Computed values

- ZnCu₂SiTe₂S₂ (C2): r2SCAN+rVV10 (remark: with spin-orbit coupling) energy above the lowest-energy combination of other phases 51 meV/atom
- NiZrGe₂(103) surface (P4/nmm), ISPIN = 1: DFT-PBEsol vacuum work function 4.40 eV
- L21 AlVCo₂: DFT-r2SCAN formation enthalpy -0.44 eV per atom
- As₂SeS₂ (R3̄m): r2SCAN+D4 magnetization M 0.00 μB/atom